Simulation summary

Hf4Ag3PdCu4 (#107)
functional: optB86b-vdW
density of states N(E) averaged over approximately E_F ± 0.4 eV: 0.459 states/eV per atom

Fe5Co3 (#229)
functional: HSE06
density of states N(E) averaged over approximately E_F ± 0.4 eV: 0.242 states/eV per atom
spin polarization near the Fermi level: -23.45 %
largest local magnetic moment (spin contribution): 3.113 μB

Ti2Cr2C3N (#166)
functional: r²SCAN+rVV10
density of states N(E) averaged over approximately E_F ± 0.4 eV: 0.515 states/eV per atom

HfMn2Pt9 (#123), neutral Pt monovacancy (V_Pt) (site 2 of 4), supercell size: 24 atoms
functional: HISS
density of states N(E) averaged over approximately E_F ± 0.4 eV: 0.432 states/eV per atom
spin polarization near the Fermi level: -2.21 %
net spin magnetic moment per cell: 20.93 μB
largest local magnetic moment (spin contribution): 4.503 μB

Pd2Si (#157), Li-for-Pd substitution (Li_Pd) (4-fold site), site fraction 1/18
functional: HSE06
density of states N(E) averaged over approximately E_F ± 0.4 eV: 0.148 states/eV per atom

omega-Ti, substitutional Pd impurity (Pd_Ti) (11-fold site), site fraction 1/36
functional: mBEEF
density of states N(E) averaged over approximately E_F ± 0.4 eV: 1.112 states/eV per atom

YZr3N4 (#65), neutral N monovacancy (V_N) (next to 2 Y and 4 Zr), supercell size: 32 atoms
functional: HSE06
density of states N(E) averaged over approximately E_F ± 0.4 eV: 0.251 states/eV per atom

β-ZrSi (Cmcm), Ti substituting for Zr, 1 in 12
functional: r2SCAN
density of states N(E) averaged over approximately E_F ± 0.4 eV: 0.335 states/eV per atom

La6IrCoPt2 (#146), neutral La antisite on the Pt site (La_Pt) (next to 1 Ir and 6 La), supercell size: 30 atoms
functional: AM05
density of states N(E) averaged over approximately E_F ± 0.4 eV: 0.938 states/eV per atom

ScInTe2 (#160)
functional: PBEsol
density of states N(E) averaged over approximately E_F ± 0.4 eV: 0.251 states/eV per atom

Ti2Si3 (Fmmm), Zr substituting for Ti (11-fold site), 1 in 12
functional: LDA
density of states N(E) averaged over approximately E_F ± 0.4 eV: 0.351 states/eV per atom

Pd2Ge (#157), In-for-Ge substitution (In_Ge) (site 1 of 2), site fraction 1/9
functional: HSE06
density of states N(E) averaged over approximately E_F ± 0.4 eV: 0.212 states/eV per atom

TaCo2 (#227), vanadium-for-Ta substitution, site fraction 1/8
functional: r2SCAN
density of states N(E) averaged over approximately E_F ± 0.4 eV: 0.989 states/eV per atom
spin polarization near the Fermi level: -1.00 %
net spin magnetic moment per cell: 25.18 μB
largest local magnetic moment (spin contribution): 1.608 μB

VMoPtNi (#47)
functional: mBEEF
density of states N(E) averaged over approximately E_F ± 0.4 eV: 0.818 states/eV per atom

Nb5Te4 (#87), Ir-for-Nb substitution (Ir_Nb) (7-fold site), site fraction 1/15
functional: r2SCAN
density of states N(E) averaged over approximately E_F ± 0.4 eV: 0.601 states/eV per atom

Ti4RhCo (#123)
functional: PBEsol
density of states N(E) averaged over approximately E_F ± 0.4 eV: 0.828 states/eV per atom
spin polarization near the Fermi level: 0.08 %

CoCuAl2 (#225), Ni-for-Cu substitution (Ni_Cu), site fraction 1/8
functional: BEEF-vdW
density of states N(E) averaged over approximately E_F ± 0.4 eV: 0.544 states/eV per atom

Zr3Ti3SiAs2 (#157), Bi-for-As substitution (Bi_As), site fraction 1/6
functional: HLE17
density of states N(E) averaged over approximately E_F ± 0.4 eV: 0.737 states/eV per atom

TiTe2 (#186), S-for-Te substitution (S_Te) (site 1 of 2), site fraction 1/16
functional: r²SCAN+D3(BJ)-ATM
density of states N(E) averaged over approximately E_F ± 0.4 eV: 0.419 states/eV per atom

La6CoZn2 (P-62m)
functional: r²SCAN+rVV10
density of states N(E) averaged over approximately E_F ± 0.4 eV: 1.149 states/eV per atom

Ir2Ni3Cu3Al8 (#99)
functional: PBEsol
density of states N(E) averaged over approximately E_F ± 0.4 eV: 0.339 states/eV per atom

Sr5CaZn6 (#12), Hf-for-Sr substitution (Hf_Sr) (site 3 of 3), site fraction 1/15
functional: mBEEF
density of states N(E) averaged over approximately E_F ± 0.4 eV: 0.716 states/eV per atom

Ba8RhAu4 (#166), neutral Ba monovacancy (V_Ba) (3-fold site), supercell size: 26 atoms
functional: PBEsol
density of states N(E) averaged over approximately E_F ± 0.4 eV: 0.685 states/eV per atom

cubic FeZrF6, neutral F monovacancy (V_F), supercell size: 32 atoms
functional: PBEsol
density of states N(E) averaged over approximately E_F ± 0.4 eV: 0.468 states/eV per atom
spin polarization near the Fermi level: -99.99 %
net spin magnetic moment per cell: 15 μB
largest local magnetic moment (spin contribution): 3.506 μB

B2 NiAl, Pd-for-Al substitution (Pd_Al), site fraction 1/16
functional: LDA
density of states N(E) averaged over approximately E_F ± 0.4 eV: 0.448 states/eV per atom

LuPd2Si2 (#139), neutral Pd monovacancy (V_Pd), supercell size: 25 atoms
functional: PBEsol
density of states N(E) averaged over approximately E_F ± 0.4 eV: 0.471 states/eV per atom

ScHf4In5 (P4/mmm), neutral Hf-on-Sc antisite, 40-atom cell
functional: PBEsol
density of states N(E) averaged over approximately E_F ± 0.4 eV: 0.691 states/eV per atom

Sc3RhZn8 (Cm), neutral Sc vacancy (next to 1 Rh, 3 Sc and 12 Zn), 36-atom cell
functional: r2SCAN
density of states N(E) averaged over approximately E_F ± 0.4 eV: 0.454 states/eV per atom

In3Al3N2As4 (P3m1), Ge substituting for As (site 3 of 4), 1 in 12
functional: HSE06
density of states N(E) averaged over approximately E_F ± 0.4 eV: 0.099 states/eV per atom

ScRhAs (#157), P-for-As substitution (P_As) (next to 6 Rh and 3 Sc), site fraction 1/9
functional: mBEEF
remark: doubtful: the cell isn't fully relaxed
density of states N(E) averaged over approximately E_F ± 0.4 eV: 0.600 states/eV per atom

Sc5SbSe4 (C2/m), Cl substituting for Se (site 1 of 2), 1 in 12
functional: HSE06
density of states N(E) averaged over approximately E_F ± 0.4 eV: 0.437 states/eV per atom

Mo5CuAl2 (#115), neutral Cu monovacancy (V_Cu), supercell size: 32 atoms
functional: r2SCAN
density of states N(E) averaged over approximately E_F ± 0.4 eV: 0.582 states/eV per atom